Calculated properties

With SCAN, we obtain for tetragonal GaInTe2 (I4cm, No. 108) (remark: doubtful: it includes the strain energy of another functional's geometry) a ΔEf of -0.29 eV/atom.
Calculations on monoclinic PtTiS4 (P2/m, No. 10) with SevenNet-l3i5 (machine-learned potential) (remark: doubtful: it includes the strain energy of another functional's geometry) yield a ΔEf of -0.78 eV/atom.
Calculations on triclinic Bi3As5O12 (P1, No. 1) with PBE+D3(BJ) yield a ΔEf of -1.22 eV/atom.
With SevenNet-0 (machine-learned potential), we obtain for trigonal Zn3HgS4 (P3m1, No. 156) a ΔEf of -0.61 eV/atom.
Calculations on hexagonal Ga2Ni2O5 (P63/mmc, No. 194) with PBE+U yield a ΔEf of -1.48 eV/atom.
Calculations on rhombohedral Sn2Cu3Co3 (R-3m, No. 166) with SevenNet-l3i5 (machine-learned potential) yield a ΔEf of 0.06 eV/atom.
With PBE+U, we obtain for orthorhombic Mn4ZrPb5O15 (Pmm2, No. 25) a ΔEf of -1.86 eV/atom.
With DFT-PBEsol, we obtain for tetragonal ZrPbO2Se (P4/mmm, No. 123) (remark: doubtful: it includes the strain energy of another functional's geometry) a ΔEf of -1.87 eV/atom.
Calculations on IrCoNi2Si4 (Pm) with DFT-PBEsol yield a ΔEf of -0.63 eV/atom.
With DFT-PBEsol, we obtain for hexagonal AlInCu2Pt2 (P-6m2, No. 187) (remark: doubtful: it includes the strain energy of another functional's geometry) a ΔEf of -0.36 eV/atom.
In the lab, PbTiO3 (distorted CaTiO3 type, P4mm) shows a formation enthalpy of -286.5 kcal/mol (298 K). Calculations on cubic PTO (Pm-3m, No. 221) with WC (remark: doubtful: it includes the strain energy of another functional's geometry) yield a ΔEf of -2.38 eV/atom.
With DFT-PBE, we obtain for tetragonal Bi4MoFeCa2 (P-4m2, No. 115) a ΔEf of -0.10 eV/atom.
Calculations on HfSnO4 (P-4m2) with DFT (r2SCAN) (remark: doubtful: it includes the strain energy of another functional's geometry) yield a ΔEf of -2.83 eV/atom.
Calculations on tetragonal NbLaSr2O6 (P4/mmm, No. 123) with MACE-MPA-0 (machine-learned potential) yield a ΔEf of -2.85 eV/atom.
Calculations on MgCdZrGeO6 (R3) with DFT-PBEsol yield a ΔEf of -2.36 eV/atom.
With DFT-PBE, we obtain for cubic Ni2IrFe (Fm-3m, No. 225) (remark: doubtful: a missing or small moment may come from starting with too little spin, or none) a ΔEf of 0.26 eV/atom.
With DFT-PBE, we obtain for BaSrZrSnO6 (P4/mmm) a ΔEf of -2.87 eV/atom.
Calculations on tetragonal Pb5STe4 (I4/mmm, No. 139) with DFT-PBE yield a ΔEf of -0.41 eV/atom.
With DFT-PBE, we obtain for monoclinic MnEr2S4 (P21, No. 4) a ΔEf of -1.89 eV/atom.
Calculations on monoclinic Pd4Ni2Ge2Si (Pm, No. 6) with DFT-PBEsol (remark: doubtful: it includes the strain energy of another functional's geometry) yield a ΔEf of -0.53 eV/atom.
With DFT (r2SCAN), we obtain for RuCoNiSi6 (P3m1) a ΔEf of -0.37 eV/atom.
Calculations on orthorhombic barium monogermanide (BaGe) (Cmcm, No. 63) with PET-OMat-S (machine-learned potential) yield a ΔEf of -0.61 eV/atom.
With r2SCAN+rVV10, we obtain for orthorhombic ZnCuSc (Cmcm, No. 63) a ΔEf of -0.34 eV/atom.
Calculations on orthorhombic NiPdGeSi (Pmn21, No. 31) with PET-OMat-S (machine-learned potential) yield a ΔEf of -0.39 eV/atom.